Simulation summary

formula	symmetry	functional	result	lab value
orthorhombic Mo2Rh	Cmme	r2SCAN	mass density 10.82 g/cc; average nearest-neighbour interatomic distance 2.628 Å; unit cell dimension a 3.270 Å; b-axis length 4.308 Å; unit cell dimension c 12.85 Å; ⟨d⟩ from the Rh site to its 14 NNs 2.846 Å	-
orthorhombic NaBiTi2O6	Imm2	r2SCAN	mass density 6.092 g/cc; unit cell dimension a 5.508 Å; b-axis length 7.552 Å; unit cell dimension c 5.553 Å; ⟨d⟩ from the Ti site to its 6 NNs 1.971 Å	Na0.5Bi0.5TiO3 (alloy, rhombohedral perovskite, R3c): density 6.01 g/cm³ (ceramic, X-ray density, powder XRD Rietveld)
tetragonal ordered Mg0.5Zn0.5Y	P4/mmm	PBEsol	mass density 4.586 g/cc; average nearest-neighbour interatomic distance 3.101 Å; unit cell dimension a 3.563 Å; unit cell dimension c 7.630 Å; ⟨d⟩ from the Y site to its 13 NNs 3.305 Å	-
tetragonal Hf2CuRh	P4/mmm	r2SCAN	mass density 12.81 g/cc; average nearest-neighbour interatomic distance 2.799 Å; unit cell dimension a 3.227 Å; unit cell dimension c 6.512 Å; ⟨d⟩ from the Cu site to its 8 NNs 2.794 Å	-
orthorhombic LiNaNb2S6	Pmm2	PBEsol	mass density 2.759 g/cc; average nearest-neighbour interatomic distance 2.329 Å; unit cell dimension a 4.245 Å; b-axis length 9.369 Å; unit cell dimension c 6.175 Å; avg. 1NN shell distance (S site) 2.364 Å	-
trigonal CoPdNi2In	P3m1	r2SCAN	mass density 9.042 g/cc; average nearest-neighbour interatomic distance 2.441 Å; unit cell dimension a 3.986 Å; unit cell dimension c 5.306 Å; ⟨d⟩ from the Ni site to its 11 NNs 2.568 Å	-
tetragonal Rh2PdAl3	P4/mmm	r2SCAN	mass density 8.020 g/cc; average nearest-neighbour interatomic distance 2.592 Å; unit cell dimension a 2.942 Å; unit cell dimension c 9.403 Å; ⟨d⟩ from the Pd site to its 8 NNs 2.651 Å	-
rhombohedral KRbCdSnCl6	R3	HSE06	mass density 3.096 g/cc; average nearest-neighbour interatomic distance 2.779 Å; unit cell dimension a 7.606 Å; unit cell dimension c 18.25 Å; mean bond length at the Rb site for 9-fold coordination 3.631 Å; mean bond length at the K site for 9-fold coordination 3.586 Å	-